Q: What does r2SCAN meta-GGA give for S substituting for Al at the metastable form of the coincidence interface of NiAl(110) with N-terminated wurtzite AlN(000-1) (preferred site, area per solute 0.93 nm², surface cell ratio 8:11, relative rotation 12.4°, residual AlN strain 3.7% / -2.7%) (remark: an idealized interface, with no sites tried inside the AlN; the clean interface may be only metastable)?
A: The shortest S-Ni distance from the solute is 2.16 Å, the shortest S-Al distance from the solute is 2.47 Å, the shortest S-N distance from the solute is 2.97 Å, the Bader charge of the S solute is -1.03 e and the Voronoi volume of the S solute is 12.2 Å³.

Task: estimate the r2SCAN meta-GGA result for S substituting for Ni at the coincidence interface of Pnma NiSi(010) with Ta-terminated WC-type TaN(0001) (preferred site, area per solute 1.42 nm², surface cell ratio 5:19, relative rotation 7.4°, residual TaN strain 3.5% / -3%) (remark: an idealized interface, with no sites tried inside the TaN).
Answer: shortest S-Ni distance from the solute 2.21 Å, shortest S-Ta distance from the solute 2.38 Å, shortest S-Si distance from the solute 2.73 Å, Bader charge of the S solute -1.04 e and Voronoi volume of the S solute 14.4 Å³

Task: estimate the r2SCAN meta-GGA result for S substituting for Ni at the Σ5 (310)[001] symmetric tilt grain boundary in CsCl-type NiAl (most stable site, one solute atom per 0.78 nm²).
Answer: shortest S-Ni distance from the solute 2.15 Å, shortest S-Al distance from the solute 2.31 Å and Voronoi volume of the S solute 12.4 Å³